Computed values

hexagonal La2O3 (P-3m1), nitrogen dopant on an oxygen site (N_O), net magnetization 1 μB (q = +2), 0 μB (q = +1)
functional: HISS
remark: one charge is never the lowest (negative U); this method missed its lab check
(2+/+) thermodynamic transition level above the valence band edge: 2.66 eV
(2+/+) thermodynamic transition level below the conduction band edge: 3.23 eV

cubic Al1 Ga3 P4 (P-43m), calcium dopant on an aluminum site (Ca_Al), ordered phase of the alloy
functional: DD-RSH-CAM
remark: not converged with the cell's size; this method missed its lab check
(0/-) thermodynamic transition level above the valence band edge: 0.39 eV
(0/-) thermodynamic transition level below the conduction band edge: 1.98 eV

MgO (Fm-3m), Os on Mg's site, net spin 0 μB at charge 0 and 1 μB at charge -1
functional: HISS
remark: this method missed its lab check
(0/-) thermodynamic transition level above the valence band edge: 7.29 eV
(0/-) thermodynamic transition level below the conduction band edge: 0.52 eV

wurtzite GaN (P63mc), Mg on Ga's site next to a vacancy of Ga, net spin 0 μB at charge 0 and 1 μB at charge -1, in a metastable form at charge -1
functional: HISS
remark: this method missed its lab check
(0/-) thermodynamic transition level above the valence band edge: 2.25 eV
(0/-) thermodynamic transition level below the conduction band edge: 1.81 eV

ceria (CeO2) (Fm-3m), Rh on Ce's site
functional: G₀W₀@r²SCAN + r²SCAN relaxation energies
remark: less sure for a partly filled d or f shell; r2SCAN misplaces the host's 4f levels; the host's gap may be too narrow; not converged with the cell's size; not checked against measurements
(+/0) thermodynamic transition level above the valence band edge: 1.74 eV
(0/-) thermodynamic transition level above the valence band edge: 1.97 eV

α-quartz SiO2 (P3221), technetium dopant on a silicon site (Tc_Si), net magnetization 4 μB (q = -1), 3 μB (q = -2)
functional: DFT-HSE06
(-/2-) thermodynamic transition level above the valence band edge: 7.16 eV
(-/2-) thermodynamic transition level below the conduction band edge: 0.66 eV

zircon-type HfSiO4, iron dopant on a hafnium site (Fe_Hf), lowest-energy structure taken separately for each charge
functional: DFT-r2SCAN
remark: the spin is unsure; not checked against measurements
(0/-) thermodynamic transition level above the valence band edge: 0.12 eV
pressure coefficient of the (0/-1) charge transition level with respect to the valence band edge: 2 meV/GPa
d(E_C − E_T)/dp, 0/-1 level: 23 meV/GPa

cubic Al3 In1 P4 (P-43m), lithium interstitial (Li_i), ordered phase of the alloy
functional: r²SCAN with HSE06 band edges + a hydrogenic model with r²SCAN's band mass
remark: a lower state may be missing; the host's gap may be too narrow
(+/0) thermodynamic transition level above the valence band edge: 2.32 eV
(+/0) thermodynamic transition level below the conduction band edge: 0.08 eV

rhombohedral Bi2Te3 (R-3m), Ta on Bi's site
functional: r²SCAN+rVV10 with HSE06 band edges
remark: spin-orbit coupling matters here, and is left out; less sure for a partly filled d or f shell; a charge may not be stable; this method missed its lab check
(2+/+) thermodynamic transition level above the valence band edge: 0.59 eV
(2+/+) thermodynamic transition level below the conduction band edge: 0.25 eV
(+/0) thermodynamic transition level above the valence band edge: 0.76 eV
(+/0) thermodynamic transition level below the conduction band edge: 0.09 eV

rutile TiO2 (P42/mnm), osmium dopant on a titanium site (Os_Ti), net magnetization 0 μB (q = +4), 1 μB (q = +3)
functional: HISS
remark: an unsure charge correction; depends on the cell's size; this method missed its lab check
(4+/3+) thermodynamic transition level above the valence band edge: 0.78 eV
(4+/3+) thermodynamic transition level below the conduction band edge: 3.38 eV

Fe interstitial in carbon-doped oxide (SiCOH) with CH3:Si = 2:3, lowest-energy site per supercell, averaged over supercells
functional: r²SCAN+rVV10 on r²SCAN geometries
remark: not checked against measurements; the glass is a bond-switching model
(2+/+) thermodynamic transition level above the valence band edge: 2.02 eV
(+/0) thermodynamic transition level above the valence band edge: 3.53 eV
(0/-) thermodynamic transition level above the valence band edge: 5.13 eV

an extra W atom in organosilicate glass (SiCOH) with one methyl group to each Si, mean over cells' lowest sites
functional: HSE06 on r²SCAN geometries
remark: not checked against measurements; the glass is a bond-switching model
(2+/+) thermodynamic transition level above the valence band edge: 1.57 eV
(+/0) thermodynamic transition level above the valence band edge: 3.05 eV